Simulation summary

## m-HfO2, O monovacancy complexed with Sn replacing Hf, O site with Hf coordination number 3 and average bond distance 2.08 Å, supercell moment 1 μB for charge +1, 0 μB for charge 0
hybrid DFT (HSE06) results
remark: one charge is never the lowest (negative U); the host also self-traps holes; such values missed their lab check
photoluminescence linewidth at 0 K for recombination of a valence-band hole with the defect in charge state 0: 0.49 eV

## monoclinic Ga2O3, Ag replacing Ga, Ga site with O coordination number 6 and average bond distance 2.00 Å, supercell moment 1 μB for charge -1, 0 μB for charge -2
DD-r²SCAN results
remark: the host also self-traps holes; such values missed their lab check
photoluminescence linewidth at 0 K for recombination of a valence-band hole with the defect in charge state -2: 0.51 eV

## 4H-SiC (P63mc), interstitial B, net spin 0 μB at charge +3 and 1 μB at charge +2, in a metastable form at charge +3
DFT (r2SCAN) results
remark: such values missed their lab check
emission FWHM at 0 K for electron capture in charge state +3: 0.43 eV

## alpha-GaN, interstitial Ir, total magnetic moment 1 μB for q = 0 and 0 μB for q = -1
DD-r²SCAN results
remark: such values missed their lab check
photoluminescence linewidth at 0 K for recombination of a valence-band hole with the defect in charge state -1: 0.38 eV

## zinc-blende SiGe (F-43m), Tc on Si's site, an ordered alloy, net spin 1 μB at charge 0 and 0 μB at charge -1
hybrid DFT (HSE06) results
remark: such values missed their lab check
emission FWHM at 0 K for electron capture in charge state 0: 0.09 eV
photoluminescence linewidth at 0 K for recombination of a valence-band hole with the defect in charge state -1: 0.09 eV

## diamond cubic Si (Fd-3m), Se on Si's site next to interstitial O, net spin 1 μB at charge +1 and 0 μB at charge 0
hybrid DFT (HSE06) results
remark: such values missed their lab check
emission FWHM at 0 K for electron capture in charge state +1: 0.06 eV
photoluminescence linewidth at 0 K for recombination of a valence-band hole with the defect in charge state 0: 0.06 eV

## α-quartz SiO2 (P3221), Cd on Si's site, net spin 1 μB at charge +1 and 0 μB at charge 0
DD-r²SCAN results
remark: it has rearranged away from the named sites; the same atoms are lower as another defect; such values missed their lab check
emission FWHM at 0 K for electron capture in charge state +1: 0.63 eV
photoluminescence linewidth at 0 K for recombination of a valence-band hole with the defect in charge state 0: 0.62 eV

## beta-N4Si3, O replacing N, 3-coordinate N site, mean N–Si bond length 1.74 Å, spin-only moments 1 μB (charge -2) and 0 μB (charge -3), charge -3 in a higher-lying local minimum
HISS results
remark: it has rearranged away from the named sites; one charge is never the lowest (negative U); such values missed their lab check
photoluminescence linewidth at 0 K for recombination of a valence-band hole with the defect in charge state -3: 0.66 eV